Compound & Space group & System & Theory & Volume [Å³/atom] \\
\hline
gallium(III) molybdate & No. 60 & - & r2SCAN meta-GGA & 15.9 \\
MgZnGa₂S₅ & No. 156 & - & HSE06 hybrid DFT & 21.3 \\
Hf₄GaC₂ & No. 63 & - & r2SCAN meta-GGA & 15.7 \\
YGaN & No. 129 & - & r2SCAN meta-GGA & 15.3 \\
LiMg2RhF8 & P-421m & - & r2SCAN meta-GGA & 11.0 \\
WAl3 & C2 & no spin & r2SCAN meta-GGA & 15.2 \\
Mg₁₁Zn₄InS₁₆ & No. 121 & - & r2SCAN meta-GGA & 22.3 \\
Cs4Sn2Te7 & C2 & - & r2SCAN+rVV10 & 46.3 \\
LiCa₃YMg₃S₈ & No. 166 & - & DFT (PBEsol) & 19.8 \\
BaIr₄As₁₂ & No. 204 & - & r2SCAN+rVV10 & 18.8 \\
CrSnF₇ & No. 74 & - & r2SCAN meta-GGA & 15.0 \\
NaCa11Sb6 & P4/nmm & - & r2SCAN+rVV10 & 31.3 \\
LaBi₇Fe₆(BO₃)₁₄ & No. 148 & - & HSE06 hybrid DFT & 11.1 \\
La3N4H3 & P2 & - & r2SCAN meta-GGA & 14.9 \\
LiNi₂Si & No. 225 & - & r2SCAN meta-GGA & 10.3 \\
Ti6NbV7S26 & P-3 & - & r2SCAN meta-GGA & 19.1 \\